crystal	symmetry	case	method	remark	result	measured
RuTa5	Cmmm, no. 65	+3% axial strain in the [100] direction	DFT-r2SCAN	-	cell parameter a 4.788 angstrom; b 13.57 angstrom; cell length c 3.198 angstrom; mass density 16.07 g/cm3; mean distance to the closest neighbouring atom 2.742 angstrom; minimum first-shell distance around Ru 2.709 angstrom	-
HgInF5	Cmcm	-	DFT-HSE06	-	ω_max(Γ) of the simulation cell 516.4 cm-1	-
Ni8CoFeMn2	Fmmm, no. 69	-	MACE-MPA-0 (machine-learned potential)	not the ground state	G_Hill 81.31 GPa; Hill Young's modulus E_H 209.9 GPa; ω_max(Γ) of the simulation cell 277.3 cm-1; energy of mixing ΔE_mix (reference states: MnCoNi4 and MnFeNi4, both in space group Pmmm) -5.934 meV/atom; ν_VRH 0.291; polycrystalline longitudinal sound velocity 5.712 km/s	-
InV3	Pm-3n, no. 223	-	MACE-MPA-0 (machine-learned potential)	-	lowest optical-branch frequency at the BZ center (negative for an imaginary mode) 48.64 cm-1	-
ordered ZrSSe0.5Te0.5	P3m1, no. 156	+1% (0001) biaxial strain	DFT (LDA)	-	density of states within about 0.2 eV of the Fermi energy 0.264 states/eV per atom; E_strain 2.039 meV/atom; average of the two in-plane principal stresses (tension taken as positive) 1.416 GPa	-
ZnAu2Pd2	I4/mmm, no. 139	-	BEEF-vdW	-	calculated E_gap 0.0 eV	-
MoHf2Zr	P4/mmm, no. 123	-	PET-OMat-S (machine-learned potential)	-	elastic stiffness constant C44 4.98 GPa; ν_VRH 0.426; polycrystalline longitudinal sound velocity 3.321 km/s; transverse elastic wave velocity in the polycrystal 1.193 km/s; θ_D^el 146.8 K	-
AlAuScLi	F-43m, no. 216	-	DFT-HSE06	-	calculated minimum direct energy gap 1.493 eV; directionally averaged hole effective mass (harmonic mean) 0.347 m₀; G_Hill 66.02 GPa; Hill Young's modulus E_H 161.8 GPa; elastic stiffness constant C11 151.4 GPa; elastic stiffness constant C12 71.76 GPa	-
BeGaAlSe4	I-4	-0.8% biaxial strain in the (001) plane	DFT-HSE06	-	cell parameter a 5.389 angstrom; cell length c 10.76 angstrom; mass density 4.483 g/cm3; mean distance to the closest neighbouring atom 2.292 angstrom; minimum first-shell distance around Al 2.399 angstrom; distance from Al to its farthest first-shell neighbor 2.399 angstrom	-
Al2GaYN4	P-42m, no. 111	fixed InGaAl2N4 cell	DFT-PBEsol	-	directionally averaged hole effective mass (harmonic mean) 1.865 m₀	-
NbNa2RbO4	I-42m, no. 121	-	DFT-PBEsol	-	lowest optical-branch frequency at the BZ center (negative for an imaginary mode) 95.89 cm-1; mean high-frequency relative permittivity 2.894; direction-averaged n(0) 1.701; optical anisotropy Δn (n_e − n_o) 0.013	-
Cd2PbZnSTe3	Amm2	on the lattice of Cd2HgZnSTe3	r2SCAN+rVV10	-	density of states within about 0.2 eV of the Fermi energy 0.240 states/eV per atom	-
Zr4CN	Cmmm, no. 65	+2% (010) biaxial strain	PET-OMAD-S (machine-learned potential)	-	volume 17 Å³/atom	-
Cd2SrBr5Cl	Cm, no. 8	-	DFT-r2SCAN	-	mass density 4.234 g/cm3; mean distance to the closest neighbouring atom 2.773 angstrom; b 4.173 angstrom; cell length c 8.248 angstrom; lattice angle β of the conventional cell 100.6 °; average Cd-site bond length (7 nearest neighbors) 2.967 angstrom	-
PtSe2	R-3m, no. 166	-	r2SCAN+rVV10	-	calculated E_gap 0.5 eV	PtSe2 (1T, P-3m1): band gap 0.62 eV (film, bilayer, scanning tunneling spectroscopy)
HfNbMn2	P4/mmm	-	r2SCAN+rVV10	-	calculated E_gap 0.0 eV	-